Calculated properties

r²SCAN predicts that the (113) surface plane of Mg₂WPt₉ (P4/mmm, tetragonal) has a surface formation energy of 1.8 J m⁻².
r²SCAN gives a neutral V_In center in BaPtIn₂ (Cmcm, orthorhombic) (In-rich growth conditions) a formation energy E_f of 1.3 eV.
HSE06 predicts that La2TiTe4Se (Pnma) has a calculated bandgap energy of 1.0 eV.
r²SCAN predicts that silver metaantimonate (Pnn2, orthorhombic) (temperature: 300) has a largest eigenvalue of κ_lat (r2SCAN, phonon BTE, T = 300 K) of 0.76 W/m-K, a κ_L (avg., isotopically pure, 300 K, r2SCAN-BTE) of 0.76 W/m-K, a proportion of heat-carrying phonon scattering due to four-phonon interactions in an r2SCAN BTE calculation at 300 K of 13.0 %, a mean free path above which phonons carry half of the heat at 300 K (Boltzmann transport, r²SCAN) of 0.9 nm, a lattice thermal conductivity along the a axis at 300 K from the Boltzmann transport equation with r2SCAN of 0.76 W/m-K and a lattice contribution to the thermal conductivity along b at 300 K (Boltzmann transport, r2SCAN meta-GGA) of 0.76 W/m-K.
HSE06 predicts that PbNb₈O₂₁ (P2/c, monoclinic) has a calculated minimum direct energy gap of 3.94 eV and a bandgap calculated with spin–orbit coupling (SOC) of 3.79 eV.
r²SCAN predicts that Zr₅AgHg₂ (P4₂/mcm, tetragonal) has a mean atomic volume of 21 Å3/atom.
r²SCAN predicts that TmFe₂Si₂ (I4/mmm, tetragonal) has a K_0 of 135 GPa.
r²SCAN gives the (0001) surface plane of LaZr₃C₂N₂ (R3̄m, rhombohedral) a surface formation energy of 1.6 J m⁻².
r²SCAN gives Ba₄Ag₃Si₂₀ (Pm3̄n, cubic) a mean atomic volume of 21 Å3/atom.
r2SCAN+rVV10 gives ZnGa₂SnN₄ (Pmn2₁, orthorhombic) a ΔE_f of -0.4 eV per atom.
r²SCAN predicts that the (110) surface plane of TiFe₂Ni₈Ga₄Ge (P4/mmm, tetragonal) (remark: on the TiNi4Ga2Ge side of (110), with the saddle 0.35 eV below the gas) has a r2SCAN activation energy for NH₃ dissociation from the gas phase of 0.00 eV.
derived from HSE06, and from the study of self-trapping (r2SCAN, with the carrier's self-interaction removed) gives magnesium diarsenate (P2₁/c, monoclinic) a calculated band gap minus the self-trapped hole level depth of 2.59 eV.
r²SCAN gives InTaF₆ (Ia3̄, cubic) a density of 4.82 g/cc, an energy relative to competing phases of -60 meV/atom and a cohesive energy per atom of 5.08 eV per atom.
r²SCAN gives Sr2RuMoO8 (I-4) a modulus of rigidity (G) of 31 GPa and an E of 82 GPa.
r²SCAN predicts that Zr2SnO6 (P42/mnm) has a K_0 of 210 GPa.
r²SCAN predicts that KY₂Th₆Al₁₄Te₂ (R3̄m, rhombohedral) has a WF of the most easily formed facet in its most stable termination of 1.03 eV.
r²SCAN predicts that KNiGa₄Ge₂ (P4/mmm, tetragonal) has a K_0 of 64 GPa.
r²SCAN predicts that SmOsGe (I4/mmm) (remark: 4f moments left out) has a magnetization M of 0.0 μB per atom.
r²SCAN predicts that HgCd₂O₃ (R3̄m, rhombohedral) has a ΔE_f of -1.0 eV per atom.
HSE06 (on a learned potential's structures, which DFT didn't relax again where its forces were small, with any size correction from that potential's own relaxations, and in HSE06's lattice) predicts that SrLa6Mn4Fe3GaO24 (R3) (ion: O, by: vacancy, directions: 3) (remark: here with no correction for the supercell's size) has an O vacancy migration barrier for 3D diffusion (HSE06) of 0.72 eV.
r2SCAN+rVV10 predicts that Co₃IrGe₃Sb₆Se₃ (R3̄, rhombohedral) has a mean atomic volume of 21 Å3/atom.
r2SCAN+rVV10 predicts that the (201) surface plane of PbBiMn₂AlO₈ (Cm, monoclinic) has a surface formation energy of 0.9 J m⁻².
r²SCAN predicts that Sc₉Co₃Ga₄ (Pm3̄m, cubic) has a density of 4.86 g/cc, an energy relative to competing phases of 109 meV/atom, a cohesive energy per atom of 4.27 eV per atom and a density of states at the Fermi level of 0.97 per eV per atom.
r²SCAN predicts that monoclinic dibarium titanate has a calculated bandgap energy of 4.8 eV.